Simulation summary

| Crystal | Case | Functional | Remark | Result |
|---|---|---|---|---|
| amorphous HfO2 with 6.7 OH/nm² | reaction [C6H6N]* + GaCl3 → Cl* + [C6H6N]GaCl2 at a full inhibitor layer of aniline (bound by aniline + OH* → C6H6N* + H2O; 4.2 per nm²), 1.19 nm² supercell | optB88-vdW//r2SCAN+rVV10 | not checked against measurements; from a constrained structure, not a true saddle; one patch of a glass that a learned potential made; the top may be a constrained point on the way into the layer | transition-state energy (relative to the separated reactants) -0.18 eV |
| bare W(110) | reaction [C4H9S]* + Hf(MeCp)2Me(OMe) → Me* + [C4H9S]Hf(MeCp)2(OMe) (Hf(MeCp)2Me(OMe) = methoxo(methyl)bis(methylcyclopentadienyl)hafnium) at a full inhibitor layer of butanethiol (bound by BuSH → C4H9S* + ½ H2; 6.1 per nm²), less one molecule per cell,, 1.48 nm² cell | r2SCAN+rVV10 | not checked against measurements; from a constrained structure, not a true saddle; the reference layer relaxed to a lower form | transition-state energy (relative to the separated reactants) 4.42 eV; activation barrier (from the adsorbed state) 5.14 eV |
| methylated amorphous SiO2 as a model for SiOCH, with 2.8 Si–CH3 nm⁻² and 1.4 OH nm⁻² | reaction O-H* + Ir(MeCp)(chd) → O-Ir(MeCp)(chd·H)* (Ir(MeCp)(chd) = (1,3-cyclohexadiene)(methylcyclopentadienyl)iridium) at a full inhibitor layer of (dimethylamino)trimethylsilane (bound by SiMe3(NMe2) + H* → SiC3H9* + C2H7N; 0.7 per nm²), 1.45 nm² supercell | r2SCAN+rVV10 | not checked against measurements; one patch of a glass that a learned potential made; the slab may have a lower form | transition-state energy (relative to the separated reactants) 1.30 eV; activation barrier (from the adsorbed state) 1.97 eV; shift of the transition-state energy by the inhibitor (inhibited less uninhibited surface, each at its best site) 0.71 eV; reaction energy (from the separated reactants to the adsorbed products) -0.01 eV |
| bare Cu(100) slab | reaction [C6H5N]H* + Hf(NMe2)4 → [C6H5N]Hf(NMe2)3* + HNMe2 (Hf(NMe2)4 = tetrakis(dimethylamido)hafnium) at a full inhibitor layer of aniline (bound by aniline → C6H6N* + ½ H2; 3.9 per nm²), less one molecule per cell,, 1.01 nm² supercell | rev-vdW-DF2//r2SCAN+rVV10 | not checked against measurements | transition-state energy (relative to the separated reactants) 0.39 eV; activation barrier (from the adsorbed state) 1.32 eV; reaction energy (from the separated reactants to the adsorbed products) -0.42 eV; reaction energy (from the separated reactants to the separated products) 0.28 eV |
| amorphous Si3N4, surface groups: 4.3 NH2/nm² + 4.3 NH/nm² | reaction [C8H18O3P]* + Mo(CO)6 → [C8H18O3P]Mo(CO)5* + CO at a full inhibitor layer of octylphosphonic acid (bound by OctPO3H2 + NH2* → PC8H18O3* + NH3; 4.3 per nm²), less one molecule per cell,, 1.16 nm² supercell | optB88-vdW//r2SCAN+rVV10 | not checked against measurements; its edge-sharing tetrahedra may be unusually reactive; one patch of a glass that a learned potential made; the reference layer relaxed to a lower form; the slab has a lower form | transition-state energy (relative to the separated reactants) 1.26 eV; activation barrier (from the adsorbed state) 1.93 eV; reaction energy (from the separated reactants to the adsorbed products) 0.57 eV; reaction energy (from the separated reactants to the separated products) 0.58 eV |
| bare Ru(0001) | reaction [C4H9S]* + CCTBA → [C4H9S]Co2(CO)5(C6H10)* + CO (CCTBA = dicobalt hexacarbonyl tert-butylacetylene) at a full inhibitor layer of butanethiol (bound by BuSH → C4H9S* + ½ H2; 5.7 per nm²), 1.57 nm² cell | optB88-vdW//r2SCAN+rVV10 | not checked against measurements; from a constrained structure, not a true saddle | transition-state energy (relative to the separated reactants) 6.55 eV; activation barrier (from the adsorbed state) 7.47 eV |
| bare TiN(100) slab | reaction Ru(tmm)(CO)3 → Ru(tmm)(CO)2* + CO* (Ru(tmm)(CO)3 = tricarbonyl(trimethylenemethane)ruthenium) at a full inhibitor layer of p-toluidine (bound by toluidine → C7H8N* + ½ H2; 5.6 per nm²), less one molecule per cell,, 1.78 nm² supercell | r2SCAN+rVV10 | not checked against measurements; from a constrained structure, not a true saddle | transition-state energy (relative to the separated reactants) 4.18 eV; shift of the transition-state energy by the inhibitor (inhibited less uninhibited surface, each at its best site) 4.95 eV |